* TaAlNbSiOx glass (Ta:Al:Nb:Si = 61:19:12:8): r2SCAN+rVV10 (remark: a learned potential made the glass) Cahill-Pohl minimum thermal conductivity at 300 K 0.79 W/(m K), Cahill-Pohl minimum thermal conductivity at high temperature 0.85 W/(m K), longitudinal speed of sound 4.07 km/s, transverse speed of sound 2.34 km/s
* Cu–Y–Al–Si glass (56 at.% Cu, 21 at.% Y, 8 at.% Al and 15 at.% Si): r2SCAN (remark: a learned potential made the glass; this method failed its lab check) total thermal conductivity (600 K) 8.78 W/(m K)
* Hf-Al-Zr-O-N glass (cation ratio Hf:Al:Zr = 36:35:29, N/(N+O) = 0.38): r2SCAN+rVV10 (remark: a learned potential made the glass) Cahill-Pohl minimum thermal conductivity at 300 K 1.1 W/(m K), Cahill-Pohl minimum thermal conductivity at high temperature 1.2 W/(m K), longitudinal speed of sound 5.70 km/s, transverse speed of sound 3.01 km/s
* ScO glass (atomic ratio Sc:O = 40:60), C-on-O substitution, mean over sites: HSE06 (remark: this method missed its lab check; a learned potential made the glass) vertical level above valence band (charge -1 to 0) 1.71 eV, vertical level below conduction band (charge -1 to 0) 3.77 eV, vertical level above valence band (charge -1 to -2) 4.34 eV, vertical level below conduction band (charge -1 to -2) 1.14 eV, vertical level above valence band (charge -2 to -1) 2.31 eV, vertical level below conduction band (charge -2 to -1) 3.17 eV